First-principles data

Task: estimate the DFT (PBEsol) result for SnPb2SSeTe (space group Amm2).
Answer: formation energy from the elements -0.4 eV atom⁻¹

Task: estimate the DFT (r2SCAN) result for In2GaAlSb4 (space group P3m1).
Answer: formation energy from the elements -0.2 eV atom⁻¹

Task: estimate the PET-MAD-S 1.6 (machine-learned potential) result for Sc4Zn3Al (space group R-3m).
Answer: formation energy from the elements -0.5 eV atom⁻¹

Task: estimate the DFT (r2SCAN) result for Mg2ZrPd (space group P4/mmm).
Answer: formation energy from the elements -0.3 eV atom⁻¹

Q: What does DFT-LDA give for Bi4Al3GaO12 (space group P-1)?
A: The formation energy from the elements is -2.1 eV atom⁻¹.

Task: estimate the SevenNet-l3i5 (machine-learned potential) result for L12 CrCo3.
Answer: formation energy from the elements 0.0 eV atom⁻¹

Q: What does OFR2 give for ordered Hf1.5Zr1.5Rh2Cu (space group I4/mmm)?
A: The formation energy from the elements is -0.6 eV atom⁻¹.

Task: estimate the DFT (PBEsol) result for Zn5Ge (space group C2/m).
Answer: formation energy from the elements 0.1 eV atom⁻¹

Task: estimate the TM result for Cs2Cd2SPo2 (space group C2/m) (remark: doubtful: it includes the strain energy of another functional's geometry).
Answer: formation energy from the elements -0.7 eV atom⁻¹

Q: What does DFT (PBEsol) give for RbTl2CO3F (space group P21/m)?
A: The formation energy from the elements is -1.5 eV atom⁻¹.

Q: What does DFT (r2SCAN) give for Si2SeS3 (space group C2)?
A: The formation energy from the elements is -0.7 eV atom⁻¹.

Q: What does hybrid DFT (HSE06) give for NaSe2F2 (space group C2/m)?
A: The formation energy from the elements is -1.3 eV atom⁻¹.

Task: estimate the PBEsol+D3 result for SrCu2S2 (space group P-3m1).
Answer: formation energy from the elements -1.0 eV atom⁻¹

Q: What does hybrid DFT (HSE06) give for AlAgZn (space group P-6m2)?
A: The formation energy from the elements is 0.1 eV atom⁻¹.

Task: estimate the PET-MAD-S 1.6 (machine-learned potential) result for ordered Cs2AuP0.5As0.5 (space group Amm2).
Answer: formation energy from the elements -0.6 eV atom⁻¹

Task: estimate the r²SCAN+rVV10 result for Sc2AlN (space group P63/mmc).
Answer: formation energy from the elements -1.3 eV atom⁻¹

Q: What does SevenNet-0 (machine-learned potential) give for SrPbCl4 (space group P4/mmm)?
A: The formation energy from the elements is -1.9 eV atom⁻¹.

Task: estimate the DFT-LDA result for CsLi2Sb (space group Pmmn) (remark: doubtful: it includes the strain energy of another functional's geometry).
Answer: formation energy from the elements -0.6 eV atom⁻¹

Q: What does rSCAN give for CuAgZnSnS4 (space group I-4) (remark: doubtful: it includes the strain energy of another functional's geometry)?
A: The formation energy from the elements is -0.5 eV atom⁻¹.

Q: What does DFT (r2SCAN) give for SrMg2Zr2O7 (space group Imm2)?
A: The formation energy from the elements is -3.3 eV atom⁻¹.

Q: What does hybrid DFT (HSE06) give for Pt2Mo-type VNi2 (remark: doubtful: it includes the strain energy of another functional's geometry)?
A: The formation energy from the elements is -0.1 eV atom⁻¹.

Task: estimate the DFT (PBEsol) result for Y2Pt3PdAl2 (space group P3m1).
Answer: formation energy from the elements -1.1 eV atom⁻¹

Q: What does hybrid DFT (HSE06) give for CaVO3 (space group Cmcm)?
A: The formation energy from the elements is -2.9 eV atom⁻¹.

Task: estimate the DFT (r2SCAN) result for SrMg2Si2O7 (space group Imm2).
Answer: formation energy from the elements -3.0 eV atom⁻¹